DFT results

Ba2Ag2HfSe5 (C2/m), neutral Hf vacancy, Hf-rich by r2SCAN+rVV10 → defect formation energy 6.02 eV
MgAg2SiS4 (I-42m, no. 121), neutral S vacancy, S-rich conditions by DFT-r2SCAN → defect formation energy 2.64 eV
shandite-type Ni3Sn2S2 (R-3m), neutral S vacancy, S-rich by DFT-r2SCAN → defect formation energy 2.31 eV
BiTlS2 (R-3m, no. 166), neutral Bi vacancy, Bi-rich conditions by DFT-r2SCAN → defect formation energy 2.90 eV
Be2MgY2Si2O10 (P21/c, no. 14), neutral O vacancy, O-rich conditions by DFT-r2SCAN → defect formation energy 6.11 eV
AlBiTeO6 (P312, no. 149), neutral O vacancy, O-rich conditions by DFT-r2SCAN → defect formation energy 3.00 eV
orthorhombic ZrSrO3 (Pnma, no. 62), neutral O vacancy, O-rich conditions by DFT-r2SCAN → defect formation energy 7.10 eV
Rb6Si2O7 (P21/c, no. 14), neutral O vacancy, O-rich conditions by DFT-r2SCAN → defect formation energy 6.01 eV
InAuSr (Pnma, no. 62), neutral Sr vacancy, Sr-rich conditions by DFT-r2SCAN → defect formation energy 2.36 eV
In2PdLa (Cmcm, no. 63), neutral La vacancy, La-rich conditions by DFT-r2SCAN → defect formation energy 2.56 eV
Zn2MgS3 (Cmc21, no. 36), neutral Zn vacancy, Zn-rich conditions by r2SCAN+rVV10 → defect formation energy 4.94 eV
orthorhombic perovskite InLaO3, neutral O vacancy, O-rich conditions by DFT-r2SCAN → defect formation energy 4.96 eV